First-principles data

Formula & Space group & Functional & Remark & Formation energy from the elements [eV atom⁻¹] \\
\hline
CdSiSb2 & R3m & MACE-MPA-0 (machine-learned potential) & doubtful: it includes the strain energy of another functional's geometry & 0.15 \\
WAl5 & P6322 & TPSS & doubtful: it includes the strain energy of another functional's geometry & -0.17 \\
YSc3In3N7 (yttrium scandium indium nitride) & I4mm & PET-OMat-S (machine-learned potential) & - & -0.95 \\
Ca3Ru2MnO9 (calcium ruthenium manganese oxide) & P1 & PBE+U & - & -2.34 \\